First-principles data

Crystal	Space group	Case	Theory	Remark	Surface energy [J/m²]
Cs2CaCdF6(100)	#225	-	r2SCAN meta-GGA	-	0.43
LaNdRhIrO6	P21	(11-1) surface	r2SCAN meta-GGA	may be polar	1.68
Cs2Rb3KTa2O8(100)	#1	-	r2SCAN meta-GGA	-	0.30
Cs2Ba3O(011)	#59	-	r2SCAN meta-GGA	perhaps lowered by a distortion	0.14
NaGa3N3H(0001)	#156	-	r2SCAN meta-GGA	may be polar	1.06
indium titanate (In2TiO5)	#62	(101)-oriented surface	r2SCAN meta-GGA	-	0.93
Cs2RbHf3Ge3SbO16(110)	#8	-	r2SCAN meta-GGA	may be polar	0.86
stannous tungstate (SnWO4)	#52	(010)-oriented surface	r²SCAN+U	-	0.34
Na8Li(CN2)3(N3)3	Pm-3m	(211) surface	r2SCAN meta-GGA	may be polar	0.52
AgCdInS3(51-2)	#8	-	r²SCAN+rVV10	-	0.57
LaAgTi2O6(02-21)	#146	-	r2SCAN meta-GGA	-	0.97
DyGaSn(10-13)	#194	-	r2SCAN meta-GGA	-	0.57
Mg8GeSb(201)	#99	-	r²SCAN+rVV10	-	0.81
MnFeAs2(201)	#12	-	r2SCAN meta-GGA	-	0.67
KAu8Ga14	I4/mmm	(001) surface, another cut	r²SCAN+rVV10	-	0.79
YInSn2	P4/mmm	(110) surface	DFT (PBEsol)	-	0.77